Simulation summary

When a Zn atom (bonded to 4 O; to 5 O without the defect; 3.26 Å from the defect) at interstitial H (charge +1; as a hydroxyl; nearest metals Ga at 2.3 Å, Ga at 2.4 Å, Zn at 2.5 Å, Zn at 2.6 Å and Ga at 3.1 Å) in amorphous In-Ga-Zn-O (In:Ga:Zn = 1:4:1) is calculated with LAK on r2SCAN geometries (remark: such values missed their lab check; a learned potential made the glass), the quadrupole coupling C_Q of ⁶⁷Zn is 25.1 MHz.
When a Zn atom (bonded to 4 O at 1.95 to 2.07 Å) (the lower in coupling of 2 such) in amorphous In-Zn oxide (In:Zn = 1:2) (defect-free, quenched sample 6) is calculated with HSE06 on r2SCAN geometries (remark: such values missed their lab check; a learned potential made the glass; the sign means little, as η is near 1), the quadrupole coupling C_Q of ⁶⁷Zn is -16.6 MHz.
We ran HSE06 on r2SCAN geometries on a Zn atom (bonded to 4 O; 2.93 Å from the defect) at an O vacancy (charge +2; the missing O was bonded to 3 Ga; nearest metals Ga at 2.1 Å, Ga at 2.1 Å, Ga at 2.6 Å, Ga at 2.8 Å and Zn at 2.9 Å) in amorphous Ga-Zn oxide (Ga:Zn = 2:1) (remark: such values missed their lab check; a learned potential made the glass) and found that its quadrupole coupling C_Q of ⁶⁷Zn is 25.2 MHz.
When a Zn atom (bonded to 5 O; 3.90 Å from the defect) at interstitial H (charge -1; as H on metal; nearest metals Zn at 1.7 Å, Zn at 1.8 Å, Ga at 3.0 Å, Ga at 3.1 Å and Ga at 3.1 Å) in amorphous Ga-Zn oxide (Ga:Zn = 1:1) is calculated with HSE06 on r2SCAN geometries (remark: such values missed their lab check; a learned potential made the glass; usually not the lowest form at this charge; the sign means little, as η is near 1), the quadrupole coupling C_Q of ⁶⁷Zn is -19.8 MHz.
We ran HSE06 on r2SCAN geometries on a Zn atom (bonded to 4 O at 1.89 to 2.02 Å) in amorphous In-Ga-Zn-O (In:Ga:Zn = 1:1:2) (quenched, defect-free, sample ID 8) (remark: such values missed their lab check; a learned potential made the glass) and found that its quadrupole coupling C_Q of ⁶⁷Zn is 19.5 MHz.
When a Zn atom (bonded to 4 O; 2.28 Å from the defect) at interstitial H (charge +1; as a hydroxyl; nearest metals Zn at 2.3 Å, Ga at 2.5 Å, Zn at 2.5 Å, In at 2.7 Å and Ga at 2.9 Å) in amorphous In-Ga-Zn-O (In:Ga:Zn = 2:1:2) is calculated with LAK on r2SCAN geometries (remark: such values missed their lab check; a learned potential made the glass), the quadrupole coupling C_Q of ⁶⁷Zn is 25.3 MHz.
When a Zn atom (bonded to 4 O at 1.93 to 2.02 Å) in amorphous indium zinc oxide with an atomic In:Zn ratio of 1:3 (quenched, defect-free, sample ID 7) is calculated with r2SCAN (remark: such values missed their lab check; a learned potential made the glass), the quadrupole coupling C_Q of ⁶⁷Zn is 17.6 MHz and the field-gradient asymmetry η is 0.52.
When a Zn atom (bonded to 4 O; 3.40 Å from the defect) at an O vacancy holding one H (charge -1; as H on metal; the missing O was bonded to 3 In; nearest metals In at 2.1 Å, In at 2.6 Å, In at 2.6 Å, Ga at 2.6 Å and Ga at 3.1 Å) in amorphous In-Ga-Zn-O (In:Ga:Zn = 2:1:3) is calculated with HSE06 on r2SCAN geometries (remark: such values missed their lab check; a learned potential made the glass; the structure isn't a minimum in HSE06; it may ionize in a larger cell; metals trap two of the electrons, and in HSE06 such forms are almost never as stable as charge +1), the quadrupole coupling C_Q of ⁶⁷Zn is -27.4 MHz.
When a Zn atom (bonded to 4 O; 3.49 Å from the defect) at an O vacancy (charge +2; the missing O was bonded to 2 In and 1 Zn; nearest metals In at 2.4 Å, Zn at 2.6 Å, In at 2.8 Å, In at 3.0 Å and In at 3.1 Å) in amorphous indium zinc oxide with an atomic In:Zn ratio of 2:1 is calculated with LAK on r2SCAN geometries (remark: such values missed their lab check; a learned potential made the glass), the quadrupole coupling C_Q of ⁶⁷Zn is 24.9 MHz.
When a Zn atom (bonded to 5 O; 2.72 Å from the defect) at an O vacancy holding one H (charge -1; as H on metal; the missing O was bonded to 2 In and 1 Zn; nearest metals In at 1.8 Å, In at 1.9 Å, Zn at 2.2 Å, Ga at 2.8 Å and Ga at 3.0 Å) in glassy InGaZnO$_4$ is calculated with r2SCAN (remark: such values missed their lab check; a learned potential made the glass; the structure isn't a minimum in HSE06; it may ionize in a larger cell; metals trap two of the electrons, and in HSE06 such forms are almost never as stable as charge +1), the quadrupole coupling C_Q of ⁶⁷Zn is 11.9 MHz and the field-gradient asymmetry η is 0.87.
We ran r2SCAN on a Zn atom (bonded to 4 O; 3.54 Å from the defect) at an O vacancy with one H 2.1 Å away (charge -1; as H on metal; the missing O was bonded to 3 Ga; the metals nearest to the vacant site are Ga at 1.5 Å, Ga at 1.7 Å, Ga at 2.5 Å, Ga at 3.5 Å and Zn at 3.5 Å) in amorphous gallium zinc oxide with an atomic Ga:Zn ratio of 5:1 (remark: such values missed their lab check; a learned potential made the glass; metals trap two of the electrons; the sign means little, as η is near 1) and found that its quadrupole coupling C_Q of ⁶⁷Zn is -20.4 MHz and its field-gradient asymmetry η is 0.94.
We ran HSE06 on r2SCAN geometries on a Zn atom (bonded to 5 O at 1.98 to 2.17 Å) in amorphous In-Ga-Zn-O (In:Ga:Zn = 3:1:1) (quenched, defect-free, sample ID 7) (remark: such values missed their lab check; a learned potential made the glass) and found that its quadrupole coupling C_Q of ⁶⁷Zn is 23.4 MHz.
We ran HSE06 on r2SCAN geometries on a Zn atom (bonded to 4 O; 3.18 Å from the defect) at interstitial H (charge -1; as a hydroxyl; nearest metals Zn at 2.5 Å, Zn at 2.6 Å, Zn at 2.7 Å, In at 2.9 Å and Zn at 3.2 Å) in amorphous In-Zn oxide (In:Zn = 1:1) (remark: such values missed their lab check; a learned potential made the glass; it may ionize in a larger cell; metals trap two of the electrons, and in HSE06 such forms are almost never as stable as charge +1) and found that its quadrupole coupling C_Q of ⁶⁷Zn is 20.1 MHz.
We ran HSE06 on r2SCAN geometries on a Zn atom (bonded to 4 O; 3.86 Å from the defect) at interstitial H (charge -1; as H on metal; nearest metals Zn at 1.6 Å, Ga at 1.7 Å, Ga at 3.1 Å, Zn at 3.2 Å and Zn at 3.4 Å) in amorphous gallium zinc oxide with an atomic Ga:Zn ratio of 1:5 (remark: such values missed their lab check; a learned potential made the glass; usually not the lowest form at this charge) and found that its quadrupole coupling C_Q of ⁶⁷Zn is -29.2 MHz.
We ran r2SCAN on a Zn atom (bonded to 4 O; 2.38 Å from the defect) at interstitial H (charge +1; as a hydroxyl; nearest metals Zn at 2.3 Å, Zn at 2.4 Å, Zn at 2.5 Å, Zn at 2.5 Å and Zn at 2.8 Å) in amorphous indium zinc oxide with an atomic In:Zn ratio of 1:5 (remark: such values missed their lab check; a learned potential made the glass) and found that its quadrupole coupling C_Q of ⁶⁷Zn is 21.2 MHz and its field-gradient asymmetry η is 0.28.
When a Zn atom (bonded to 5 O at 1.98 to 2.16 Å) in amorphous In-Ga-Zn-O (In:Ga:Zn = 1:1:4) (quenched, defect-free, sample ID 5) is calculated with r2SCAN (remark: such values missed their lab check; a learned potential made the glass), the quadrupole coupling C_Q of ⁶⁷Zn is -11.9 MHz and the field-gradient asymmetry η is 0.68.